Computed values

Task: estimate the DFT (r2SCAN) result for MoBe3 (P6_3/mmc).
Answer: crystallographic density D_x 5.23 g/cc, decomposition energy (negative if stable) 187 meV/atom, crystal binding energy relative to isolated atoms 4.34 eV per atom and density of states at the Fermi energy 0.53 per eV per atom

Task: estimate the r2SCAN+rVV10 result for Ba2La8Al2As2O3 (I4/mmm).
Answer: mean atomic volume 26.8 Å^3/atom